DFT results

PET-OMAD-S (machine-learned potential) run on Cd2Pb4Se3S3 (space group P1) finished: G_VRH = 20.90 GPa, modulus of elasticity (Hill average) = 54.86 GPa, polycrystalline Poisson's ratio ν (Hill average) = 0.312, polycrystalline P-wave velocity = 3.170 km s⁻¹, transverse acoustic velocity vT in polycrystalline form = 1.656 km s⁻¹, elastic-constant Debye temperature TD = 188.2 K
MGGAC run on Ti4PtGa (space group I422, no. 97), +2.4% (110) biaxial strain finished: average DOS within approximately ±0.2 eV of the Fermi level = 1.169 states/eV per atom
PET-OMat-S (machine-learned potential) run on Cu7Cd (space group Fm-3m), +1.5% uniaxial strain along [001], other dimensions held finished: strain-induced change in total energy = 1.319 meV atom⁻¹, uniaxial stress (+ tensile, − compressive) = 2.136 GPa
MACE-MPA-0 (machine-learned potential) run on V4C2AsSe (space group P-6m2) finished: V/N = 11.8 Å3/atom
PBEsol+D3 run on Mg2Lu2O5 (space group P6_3/mmc, no. 194) (remark: doubtful: it includes the strain energy of another functional's geometry) finished: E_form = -3.26 eV atom⁻¹
r²SCAN run on Cu2STe (space group R3m), at 3 GPa finished: relative volume change = -3.840 %
r2SCAN+rVV10 run on Re2SSeTe2 (space group P3m1) finished: E_form = 0.00 eV atom⁻¹
r2SCAN+D3(BJ)-ATM run on TiPt2S2Se4 (space group P3m1, no. 156) finished: E_form = -0.78 eV atom⁻¹
r2SCAN-L run on HgBe2S2Te (space group P3m1, no. 156) (remark: doubtful: it includes the strain energy of another functional's geometry) finished: E_form = -0.53 eV atom⁻¹
SevenNet-l3i5 (machine-learned potential) run on Hf2V3N5 (space group P-6m2) finished: V/N = 10.1 Å3/atom
HSE06 run on La4Ni3PtO10 (space group P-1) finished: V/N = 13.1 Å3/atom
TM run on Ba2FePbO6 (space group Fm-3m, no. 225), under an applied pressure of 12 GPa (remark: not the ground state) finished: net magnetic moment μ = 0.35 μB/atom